With HSE06 + SOC, we obtain for the interface of Hg₀.₅Cd₀.₅S with CdS on InP(001) a barrier height for electrons going from Hg₀.₅Cd₀.₅S to CdS of 0.588 eV, a barrier height for holes going from Hg₀.₅Cd₀.₅S to CdS of 0.343 eV, a theoretical energy gap of Hg₀.₅Cd₀.₅S of 1.161 eV and a theoretical energy gap of CdS of 2.092 eV. With r²SCAN+rVV10 with HSE06 band edges, we obtain for monolayer WSe2 on CoSi2(111) (remark: this method failed a lab check: a barrier's change between two contacts, against spectra) an n-type Schottky barrier of 1.465 eV and a p-type Schottky barrier of 0.285 eV. With HSE, we obtain for tetragonal AlInP₂(100) [zincblende (110)] grown on tetragonal ZnGeAs₂(110) (remark: not checked against measurements) a barrier height for holes going from AlInP₂ to ZnGeAs₂ of -0.71 eV and a barrier height for electrons going from ZnGeAs₂ to AlInP₂ of 0.43 eV. Calculations on La0.5Bi0.5Sc0.5Lu0.5O3/Ba0.5Pb0.5ZrO3 on La0.5Bi0.5Sc0.5Lu0.5O3(001) with a dielectric-dependent hybrid + SOC (remark: this method failed a lab check: barrier for electrons) yield a barrier height for electrons going from La₀.₅Bi₀.₅Sc₀.₅Lu₀.₅O₃ to Ba₀.₅Pb₀.₅ZrO₃ of 0.052 eV. With r²SCAN+rVV10, we obtain for a tetragonal Si₃Ge(112) [diamond structure (110)]/hexagonal GaN(112̄0) stack a work of separation of 2.43 J/m², a d_min (film–substrate) of 1.78 Å and a dipole-induced potential shift at the interface of 0.54 eV. With r²SCAN with HSE06 band edges, we obtain for IrGe on AlN(10-10) (remark: this method failed its lab check) an n-type Schottky barrier of 3.05 eV and a p-type Schottky barrier of 2.55 eV. With r²SCAN+rVV10, we obtain for P63/mmc Ta2AlC(0001) on P4/nmm SrHBr(001) a d_min (film–substrate) of 2.76 Å and a dipole-induced potential shift at the interface of 1.63 eV. With r²SCAN+rVV10, we obtain for a tetragonal SrS₂(100)/trigonal La₂O₂S(011̄1) stack a work of separation of 0.72 J/m², a d_min (film–substrate) of 2.52 Å and a dipole-induced potential shift at the interface of 0.67 eV. Calculations on Ni3W on amorphous HfO2 with r²SCAN (remark: a learned potential made the glass) yield a work function of the separated electrode of 4.429 eV and an unrelaxed work of separation of 2.046 J/m². Calculations on the 4H-SiC(0001)/AuCu interface with r²SCAN yield an areal energy density of the interface of 1.68 J/m². With r²SCAN, we obtain for the β-Ga₂O₃(2̄01)/TiNi₃ interface an areal energy density of the interface of -0.44 J/m². Calculations on stannite Cu₂CdGeTe₄(001) grown on SiC(100) (F4̄3m) with r²SCAN+rVV10 with HSE06 band edges yield a barrier height for holes going from Cu₂CdGeTe₄ to SiC of 2.06 eV and a barrier height for electrons going from SiC to Cu₂CdGeTe₄ of 0.36 eV. With r²SCAN+rVV10, we obtain for P4/nmm TaMoN(001) on P-3m1 Sb2Te(0001) a work of separation of 0.97 J/m², a d_min (film–substrate) of 2.88 Å and a work function of TaMoN minus that of Sb₂Te of -1.54 eV. Calculations on Sc₀.₉B₀.₁O₁.₅/GaN with dielectric-dependent PBE0 (remark: a learned potential made the glass) yield a theoretical electronic band gap of the insulating layer of 6.050 eV. With r²SCAN with hybrid band edges, we obtain for Hf₀.₆Ti₀.₄O₂/monolayer MoSe₂ (remark: a learned potential made the glass; this method failed its lab check) a barrier height for electrons going from MoSe₂ to Hf₀.₆Ti₀.₄O₂ of 0.868 eV and a barrier height for holes going from MoSe₂ to Hf₀.₆Ti₀.₄O₂ of 2.665 eV. Calculations on eulytite-type Bi₄Ge₃O₁₂(100) grown on tetragonal Zr₃GeO₈(001) with r²SCAN+rVV10 with HSE06 band edges yield a barrier height for holes going from Bi₄Ge₃O₁₂ to Zr₃GeO₈ of 0.53 eV. With r²SCAN+rVV10, we obtain for P-4m2 AlGaAs2(112) [zincblende (110)] on I41/amd TiO2(112) a work of separation of 0.56 J/m², a d_min (film–substrate) of 1.74 Å and a dipole-induced potential shift at the interface of -0.08 eV. With r²SCAN+rVV10, we obtain for a cubic Cs₂TeBr₆(111)/monoclinic BiO₂(111) stack a work of separation of 0.36 J/m², a d_min (film–substrate) of 3.06 Å and a dipole-induced potential shift at the interface of -1.01 eV. Calculations on Mg in place of Ga at the interface of Pt(001) on GaAs(001) (1.56×10¹⁴ per cm²) with HSE (remark: the reference site may not be converged; an idealized interface; the same calculation in r2SCAN failed its lab check on Si and Ge) yield an interface segregation energy with respect to a bulk-like site in GaAs of -0.74 eV. Calculations on ZrO₂ with a crystalline HfTiN₂ overlayer with r²SCAN (remark: a learned potential made the glass; this method failed its lab check) yield an effective work function (EWF) of 3.501 eV. With r²SCAN+rVV10, we obtain for Rh(111)/fluorite-structured PbF₂(111) (remark: this method failed a lab check: a work of adhesion's change between two substrates) a work of separation of 0.89 J/m², an adhesion energy W_ad (capped at twice the metal's surface energy) of 0.89 J/m² and a contact angle of 132 deg. Calculations on crystalline Mo3WN4 on amorphous Al2O3 with 2 O/nm² between them with r²SCAN (remark: a learned potential made the glass; this method failed its lab check) yield an effective work function (EWF) of 4.390 eV. Calculations on a tetragonal KAgO(110)/TiO₂(101) (I4₁/amd) stack with r²SCAN+rVV10 yield a work of separation of 1.02 J/m², a d_min (film–substrate) of 2.05 Å and a dipole-induced potential shift at the interface of -4.16 eV. Calculations on Ru(0001) on CdF2(111) (fluorite structure) with r²SCAN+rVV10 (remark: this method failed a lab check: a work of adhesion's change between two substrates) yield a work of separation of 1.16 J/m², an adhesion energy W_ad (capped at twice the metal's surface energy) of 1.16 J/m² and a contact angle of 130 deg.